Crystal, Case, Method, Remark, Binding energy of the reactant to the surface (negative if bound) [eV], ΔE (separated reactants → separated products) [eV], Adsorbed product complex energy with respect to the isolated reactants [eV], Energy required to desorb the volatile reaction product [eV]
"SiO₂ (amorphous, free surface OH: 1.4 nm⁻²)", "etch step (*O)SiF3 + H2O(g) → *OH + SiF3(OH)(g) (H2O breaking the last Si-O back bond; once the site has reacted with 2 HF), Si site with initial Si-F bond lengths of 1.56, 1.57 and 1.58 Å and Si-O of 1.59 Å, cleavage of the 1.59 Å bond, 1.45 nm² surface cell", HSE06-D3(BJ)//r2SCAN+rVV10 with a CCSD(T) cluster correction, "not checked against measurements; one patch of a glass that a learned potential made; one site of one small amorphous model; the surface is metastable, as it has a lower form", -0.54, 0.49, -0.32, 0.80